Pt-Au compound PtAu [R-3m], (10-10) surface, 5.8 Å film by PBE -> specific surface energy 1.25 J m-2
B6P5N [Cm] by PBEsol -> polycrystalline shear modulus in the Voigt-Reuss-Hill approximation 176.8 GPa, polycrystalline Young's modulus (Hill) 403.5 GPa, νH 0.141, Vickers hardness HV from an empirical formula 26.69 GPa
HfZr2CN2 [P3m1] by r2SCAN -> lattice constant a 3.258 Å, unit-cell parameter c 7.975 Å
ZnTeO4 [Pnma] by HSEsol -> calculated smallest valence-to-conduction band gap at the same k-point 2.675 eV